Simulation summary

Q: What does DFT-r2SCAN give for LiTa(BO₃)₂ (R-3, #148)?
A: The G-modulus is 45 GPa and the elastic modulus (E) is 110 GPa.

Q: What does DFT-r2SCAN give for the (11-20) surface of MgCdS2 (R32)?
A: The γ_surf is 0.36 J/m².

Task: estimate the DFT-r2SCAN result for BaVO₃ (Pm-3m, #221).
Answer: calculated energy band gap 0.00 eV

Task: estimate the DFT-r2SCAN result for Li₂CaZr₂N₄ (R-3m, #166).
Answer: bulk elastic modulus 157 GPa

Task: estimate the DFT-HSE06 result for BaBi₂O₆ (P6₃/mcm, #193).
Answer: enthalpy of formation -1.32 eV per atom

Task: estimate the DFT-r2SCAN result for the (22-41) surface plane of Ni₂PtGa₃ (P6/mmm, #191) (no spin).
Answer: γ_surf 1.59 J/m²

Q: What does DFT-r2SCAN give for GdCd₁₁O₇NS₄ (P1, #1)?
A: The crystallographic density Dx is 5.99 g cm⁻³, the signed distance to the hull of all other phases (positive above) is 172 meV per atom and the cohesive energy of the solid is 3.24 eV per atom.

Q: What does r2SCAN+rVV10 give for a neutral S vacancy in 1T-ZrS2 (P-3m1) (S-rich)?
A: The defect formation energy is 3.59 eV.

Q: What does r2SCAN+rVV10 give for Ge₂P₂S₆ (R-3, #148)?
A: The crystallographic density Dx is 3.00 g cm⁻³, the signed distance to the hull of all other phases (positive above) is 62 meV per atom and the cohesive energy of the solid is 3.61 eV per atom.

Q: What does a search for hops corrected in HSE06 (with a learned potential, which alone relaxed some or all structures) give for Mg₂Sc₂Sn₂O₉ (P-3c1, #165) (ion: Cu, by: interstitial, directions: 1)?
A: The copper interstitial migration energy along the most favorable pathway (HSE06) is 1.60 eV.

Task: estimate the DFT-r2SCAN result for LiSr7Ir16O48 (P31m).
Answer: atomic volume 13.9 Å^3/atom

Task: estimate the DFT-r2SCAN result for Cs₂LiPO₄ (Pnma, #62).
Answer: bulk elastic modulus 33 GPa

Q: What does r2SCAN+rVV10 give for Zn₃AsTe₂ (Imm2, #44)?
A: The bulk elastic modulus is 56 GPa.

Q: What does DFT-r2SCAN give for Ni₃B (Pnma, #62)?
A: The bulk elastic modulus is 251 GPa.

Q: What does DFT-r2SCAN give for the (213) surface of Zn2AlPN4 (I-4) (remark: may be polar)?
A: The γ_surf is 2.72 J/m².

Task: estimate the r2SCAN+rVV10 result for the (001) surface plane of Cs₁₂Ag₅BiCuTa₅Te₂₄ (F222, #22).
Answer: γ_surf 0.17 J/m²

Task: estimate the the study of doping limits (r2SCAN+rVV10, against HSE06's band edges) result for LiAlTe2 (I-42d).
Answer: p-type Fermi level limit above Ev 0.29 eV and n-type doping limit below the conduction band minimum 0.87 eV

Task: estimate the DFT-r2SCAN result for the (010) surface plane of Mg₁₆Cd₇Sb₂Te₂₃ (P1, #1) (remark: may be polar).
Answer: γ_surf 0.32 J/m²

Q: What does DFT-r2SCAN give for the (100) surface of iridarsenite (IrAs2) (P21/c)?
A: The γ_surf is 1.23 J/m².

Task: estimate the r2SCAN+rVV10 result for MgBe₄Se₂S₃ (P3m1, #156).
Answer: magnetization M 0.00 μ_B/atom

Q: What does DFT-r2SCAN give for CmN (Fm-3m, #225)?
A: The maximum atomic magnetic moment μ_max is 6.52 μB, the magnetisation μ0M is 2.55 T, the unsigned degree of spin polarisation at EF is 53 % and the E(lowest non-FM order) − E(FM) is 15 meV per magnetic atom.

Task: estimate the SCAN result for Cr₃SnC₆SbTe₂ (P3m1, #156).
Answer: enthalpy of formation -0.06 eV per atom

Q: What does r2SCAN+rVV10 give for the (001) surface of LiAg2SbS4 (I-4)?
A: The γ_surf is 0.45 J/m².

Task: estimate the DFT-r2SCAN result for HeLi₄Mg₂Zr₄As₂P₆ (P1, #1) (no spin).
Answer: crystallographic density Dx 3.06 g cm⁻³ and cohesive energy of the solid 3.94 eV per atom

Task: estimate the r2SCAN+rVV10 result for GeSi₃ (I-42d, #122).
Answer: atomic volume 20.6 Å^3/atom

Task: estimate the DFT-HSE06 result for In₂GaAs₃ (P3m1, #156).
Answer: calculated direct band gap 0.39 eV and calculated SOC-corrected band gap 0.27 eV

Q: What does HSEsol give for Al₃₂Sn₁₅Te₁₆Se (P-4, #81)?
A: The enthalpy of formation is -0.15 eV per atom.

Task: estimate the DFT-HSE06 result for Dy₆OsO₁₂ (R-3, #148) (remark: 4f levels left out).
Answer: calculated energy band gap 1.36 eV

Q: What does DFT-r2SCAN give for Mo₄O₇ (P-1, #2)?
A: The G-modulus is 135 GPa and the elastic modulus (E) is 342 GPa.

Q: What does DFT-HSE06 give for AsSeBr (P2₁/c, #14)?
A: The calculated energy band gap is 2.30 eV.

Task: estimate the r2SCAN+rVV10 result for Ti₁₂GeW₂O₃₂ (C2, #5).
Answer: G-modulus 89 GPa and elastic modulus (E) 232 GPa

Q: What does DFT-r2SCAN give for CsMo₆S₁₂ (P-1, #2)?
A: The crystallographic density Dx is 3.68 g cm⁻³, the signed distance to the hull of all other phases (positive above) is 80 meV per atom, the cohesive energy of the solid is 4.61 eV per atom and the total density of states (TDOS) at EF is 0.31 per eV per atom.